Computed values

According to r2SCAN on r2SCAN+rVV10 geometries, an S atom (bonded to 2 H, and to Zr of the surface; donating an H bond to O) of intact adsorbed H2S on monoclinic ZrO₂(1̄11) hydroxylated to 4.5 bridged OH groups/nm² (surface coverage 0.75 nm⁻²) (remark: at best metastable, as a reacted form is lower) has a Bader charge on S in the ground state of -0.11 e, a Bader atomic charge q(S) in the core-hole final state, hole charge counted of -0.11 e and a screening electrons gained by the adsorbate with the core hole (Bader count, which overstates charge transfer) of 0.20.